crystal & symmetry & system & theory & remark & ω_max(Γ) [cm-1] \\
\hline
Ca3MgGe4O12 & Pm & - & rigid-ion Morse (force field) & without LO-TO splitting & 952 \\
intermetallic Ti₂Co₇ & Fmmm & - & PBEsol & without LO-TO splitting & 422 \\
C₃₄H₂₄Te₂ & C2/c & - & rVV10 & without LO-TO splitting & 3118 \\
intermetallic IrPt₅Cu₄ & P4/mmm & - & PET-OMat-S (machine-learned potential) & without LO-TO splitting & 219 \\
NpIr2Ge2 & I4/mmm & - & SevenNet-l3i5 (machine-learned potential) & without LO-TO splitting & 292 \\
intermetallic MgScRhPt & F4̄3m & - & PBEsol & without LO-TO splitting & 303 \\
intermetallic Au₂AgCu₂In & P6̄m2 & - & SevenNet-l3i5 (machine-learned potential) & without LO-TO splitting & 168 \\
In6AlAs2Sb5 & Cm & - & SevenNet-0 (machine-learned potential) & without LO-TO splitting & 278 \\
PbZn₆Te₇ (lead zinc telluride) & R3m & - & MACE-MPA-0 (machine-learned potential) & without LO-TO splitting & 177 \\
C₁₂H₁₆Cl₄N₂O₆Pt & P1̄ & at 8 GPa & r2SCAN+D3(BJ) & without LO-TO splitting & 3682 \\
NiTi₂Te₄ (nickel titanium telluride) & C2/m & - & PET-OMat-S (machine-learned potential) & without LO-TO splitting & 248 \\
La₂O₅Se₂Ti₂ & I4/mmm & - & MACE-MPA-0+D3(BJ) (machine-learned potential) & without LO-TO splitting & 823 \\